Q: What does HSE12s give for a neutral V(Hf) center (14-fold site) in Hf6RuGa2 (P-62m, no. 189) (27-atom cell)?
A: The average DOS within approximately ±0.4 eV of the Fermi level is 0.746 states/eV per atom.

Q: What does PBEsol+DMFT give for the (001) surface of W2Pt4Ni3 (C2/m) (15.1 Å film)?
A: The calculated energy band gap is 0.00 eV.

Q: What does r²SCAN give for a neutral V(Al) center (site 2 of 2) in LaFeAl2O6 (R3, no. 146) (40-atom cell) (remark: not the ground state)?
A: The average outward relaxation of the first-neighbor shell around the defect is 0.169 angstrom and the maximum host-atom displacement is 0.336 angstrom.

Task: estimate the r²SCAN+rVV10 result for a neutral V(S) center (site 1 of 7) in Mo4S7Te (P3m1, no. 156) (36-atom cell, from the pure elements).
Answer: energy of formation 3.44 eV